DFT results

1. amorphous InGaZnO4 (a-InGaZnO4), O atom (neighbours Ga at 1.85 Å (which has 4 O), Ga at 1.95 Å (5 O), Ga at 2.14 Å (6 O), In at 2.17 Å (6 O)), defect-free quenched configuration #5, spectral broadening 1 eV, measured ZnO peak used as the energy calibration standard: r2SCAN with half a core hole (remark: such values missed their lab check; a learned potential made the glass) O K-edge absorption onset at a cross section of 0.25 Mb 532.95 eV, O K-edge XAS intensity-weighted average energy (IWAE, 528–548 eV) 539.43 eV, oxygen K-edge absorption peak energy (1st of 3 peaks) 534.7 eV, O K-edge XAS peak position (peak 2 of 3) 536.5 eV, position of the 3rd of 3 oxygen K-edge X-ray absorption peaks 540.0 eV
2. amorphous oxide with a metal composition of In:Ga:Zn = 2:1:1, O atom (of a hydroxyl; neighbours Zn at 2.06 Å (which has 5 O), Ga at 2.08 Å (5 O), In at 2.12 Å (6 O); H at 0.997 Å; 1.0 Å from the defect) at interstitial H (charge +1; as a hydroxyl; nearest metals Zn at 2.5 Å, Ga at 2.5 Å, In at 2.6 Å, Ga at 2.7 Å and In at 2.8 Å), spectral broadening 1 eV, measured ZnO peak used as the energy calibration standard: LAK with a full core hole on r2SCAN geometries (remark: such values missed their lab check; a learned potential made the glass) O K-edge absorption onset at a cross section of 0.25 Mb 534.25 eV, O K-edge XAS intensity-weighted average energy (IWAE, 528–548 eV) 539.61 eV, oxygen K-edge absorption peak energy (1st of 2 peaks) 537.5 eV, O K-edge XAS peak position (peak 2 of 2) 540.2 eV
3. amorphous oxide with a metal composition of In:Ga:Zn = 10:1:1, O atom (neighbours Ga at 1.87 Å (which has 4 O), In at 2.09 Å (5 O), In at 2.10 Å (4 O); 2.35 Å from the defect) at an O vacancy (charge 0; the missing O was bonded to 3 In; nearest metals In at 1.7 Å, In at 2.1 Å, In at 2.1 Å, In at 3.1 Å and In at 3.6 Å), spectral broadening 1 eV, measured ZnO peak used as the energy calibration standard: r2SCAN with a full core hole (remark: such values missed their lab check; a learned potential made the glass) O K-edge absorption onset at a cross section of 0.25 Mb 531.25 eV, O K-edge XAS intensity-weighted average energy (IWAE, 528–548 eV) 538.57 eV, oxygen K-edge absorption peak energy (1st of 3 peaks) 534.2 eV, O K-edge XAS peak position (peak 2 of 3) 535.5 eV, position of the 3rd of 3 oxygen K-edge X-ray absorption peaks 539.0 eV
4. amorphous Ga2O3, O atom (neighbours Ga at 1.82 Å (which has 5 O), Ga at 1.91 Å (5 O), Ga at 2.20 Å (6 O)), defect-free, quenched sample 4, rearranged to a lower form, 1 eV broadening, energy scale calibrated to ZnO's measured peak: LAK with a full core hole on r2SCAN geometries (remark: such values missed their lab check; a learned potential made the glass) O K-edge absorption onset at a cross section of 0.25 Mb 532.12 eV, O K-edge XAS intensity-weighted average energy (IWAE, 528–548 eV) 538.51 eV, oxygen K-edge absorption peak energy (1st of 2 peaks) 533.9 eV, O K-edge XAS peak position (peak 2 of 2) 539.4 eV
5. amorphous oxide with a metal composition of In:Ga:Zn = 4:1:1, O atom (of a hydroxyl; neighbours Zn at 2.02 Å (which has 4 O), In at 2.25 Å (5 O), In at 2.40 Å (5 O); H at 0.992 Å; 0.99 Å from the defect) at interstitial H (charge +1; as a hydroxyl; nearest metals Zn at 2.5 Å, In at 2.6 Å, Ga at 2.6 Å, In at 2.7 Å and In at 3.0 Å), spectral broadening 1 eV, measured ZnO peak used as the energy calibration standard: r2SCAN with half a core hole (remark: such values missed their lab check; a learned potential made the glass) O K-edge absorption onset at a cross section of 0.25 Mb 533.38 eV, O K-edge XAS intensity-weighted average energy (IWAE, 528–548 eV) 539.81 eV, oxygen K-edge absorption peak energy (1st of 2 peaks) 535.4 eV, O K-edge XAS peak position (peak 2 of 2) 539.6 eV
6. amorphous oxide with a metal composition of In:Ga:Zn = 1:3:6, O atom (neighbours Zn at 1.85 Å (which has 3 O), Zn at 1.90 Å (4 O), Zn at 1.94 Å (4 O); 2.81 Å from the defect) at an O vacancy (charge 0; the missing O was bonded to 1 In, 1 Ga and 1 Zn; nearest metals Ga at 1.7 Å, In at 1.8 Å, Zn at 2.5 Å, Zn at 3.3 Å and Zn at 3.5 Å), spectral broadening 1 eV, measured ZnO peak used as the energy calibration standard: r2SCAN with half a core hole (remark: such values missed their lab check; a learned potential made the glass) O K-edge absorption onset at a cross section of 0.25 Mb 531.09 eV, O K-edge XAS intensity-weighted average energy (IWAE, 528–548 eV) 538.54 eV, oxygen K-edge absorption peak energy (1st of 4 peaks) 535.3 eV, O K-edge XAS peak position (peak 2 of 4) 536.8 eV, position of the 3rd of 4 oxygen K-edge X-ray absorption peaks 542.7 eV, 4th peak energy in O K-XANES (of 4 peaks) 545.9 eV
7. amorphous oxide with a metal composition of In:Ga:Zn = 1:1:2, O atom (neighbours Ga at 1.81 Å (which has 4 O), In at 2.04 Å (5 O), In at 2.17 Å (6 O)), defect-free, quenched sample 4, rearranged to a lower-energy structure, broadened by 1 eV, energy axis aligned to the experimental ZnO peak: r2SCAN with a full core hole (remark: such values missed their lab check; a learned potential made the glass) O K-edge absorption onset at a cross section of 0.25 Mb 532.09 eV, O K-edge XAS intensity-weighted average energy (IWAE, 528–548 eV) 538.45 eV, oxygen K-edge absorption peak energy (1st of 3 peaks) 535.0 eV, O K-edge XAS peak position (peak 2 of 3) 538.1 eV, position of the 3rd of 3 oxygen K-edge X-ray absorption peaks 539.9 eV
8. amorphous oxide with a metal composition of In:Ga:Zn = 5:1:3, O atom (neighbours In at 2.07 Å (which has 6 O), Zn at 2.15 Å (5 O), In at 2.23 Å (6 O), In at 2.34 Å (6 O)), defect-free quenched configuration #2, spectral broadening 1 eV, measured ZnO peak used as the energy calibration standard: r2SCAN with a full core hole (remark: such values missed their lab check; a learned potential made the glass) O K-edge absorption onset at a cross section of 0.25 Mb 531.21 eV, O K-edge XAS intensity-weighted average energy (IWAE, 528–548 eV) 537.96 eV, oxygen K-edge absorption peak energy (1st of 3 peaks) 532.6 eV, O K-edge XAS peak position (peak 2 of 3) 536.8 eV, position of the 3rd of 3 oxygen K-edge X-ray absorption peaks 538.7 eV